tetragonal NbCeO₄
functional: r2SCAN+U
effective valence band density of states (300 K): 6.3e+20 cm^-3
energy separation to the next valence band of the same spin: 0.00 eV
separation of the valence-band edges of the two spin channels: 2.96 eV

triclinic RuCu₂AgF₈ in P1̄, triclinic
functional: r²SCAN
effective valence band density of states (300 K): 1.3e+20 cm^-3
energy separation to the next valence band of the same spin: 0.12 eV
separation of the valence-band edges of the two spin channels: 0.27 eV